DFT results

CaAl2O4 (space group P21/m) by HSE06 → calculated direct band gap 6.901 eV
SnGe7Si4 (space group Pm), neutral antisite silicon on the germanium sublattice (SiGe) (site 1 of 7), 24-atom supercell, referenced to the pure elements by HSE06 (remark: doubtful: it includes the strain energy of another functional's geometry) → defect formation energy 0.08 eV
LaAuS2 (space group Pnnm), nitrogen substitutional on sulfur (NS), on 1 of 16 sublattice sites by WC (remark: doubtful: it includes the strain energy of another functional's geometry) → substitution energy E_sub 2.43 eV
wolframite-type InVO4 (space group P2/c), Nb substituting for V, 1 in 4 by r2SCAN (remark: doubtful) → substitution energy E_sub -1.61 eV
Ba3Sr2In4 (space group P-3m1), (10-11) face, d_slab = 9.2 Å by PBEsol → electronic density of states near the Fermi level (within about 0.2 eV) 0.609 states/eV per atom
BaZn3Al4 (space group P4/mmm), germanium substitutional on aluminum (GeAl), on 1 of 16 sublattice sites by PET-MAD-S 1.6 (machine-learned potential) → substitution energy E_sub 0.08 eV
Ti5TaCo6, thin (010)-oriented layer, thickness ≈ 12 Å, indexed as {110} in the underlying cubic cell, Ir substituted for the outermost Co by PBEsol → electronic density of states near the Fermi level (within about 0.2 eV) 0.947 states/eV per atom, spin polarisation near the Fermi level 21.49 %, largest single-site spin moment (m_max) 0.726 μB
In2Al (space group Fddd), neutral aluminum self-interstitial (Al_i), supercell size: 36 atoms by r2SCAN → electronic density of states near the Fermi level (within about 0.4 eV) 0.408 states/eV per atom
Nb3MoAl2C2 (space group P3m1), (11-20) face, d_slab = 6.1 Å by HSE06 (remark: doubtful: it includes the strain energy of another functional's geometry) → surface energy σ 2.78 J/m2
Ti2TaB6 (space group P-31m) by r²SCAN+SOC → electronic density of states near the Fermi level (within about 0.4 eV) 0.213 states/eV per atom
Ge8SSe3Te4 (space group Pm), phosphorus substitutional on tellurium (PTe) (site 4 of 4), on 1 of 8 sublattice sites by r²SCAN+rVV10 → substitution energy E_sub 0.66 eV
Ir2Si (space group Pnma) by LDA (remark: doubtful: it includes the strain energy of another functional's geometry) → formation energy -0.50 eV per atom